DFT results

We ran DFT-HSE06 on Zn2GeHfO6 (R3) (+0.8% equibiaxial strain in (0001)) and found that its computed band gap is 4.52 eV.